Formula; Symmetry; System; Functional; Remark; Electron affinity (EA) [eV]
monoclinic Al2ScInO6; P2_1/c, No. 14; (010) surface, 7.7-Å-thick slab; r²SCAN+rVV10; -; 3.8
InGa2Se3; -; Ge substituting for In (site 2 of 2) in a sheet, 16.7% Ge; hybrid DFT (HSE06); doubtful: the k-mesh, or the interpolation on it, may be too coarse; 3.8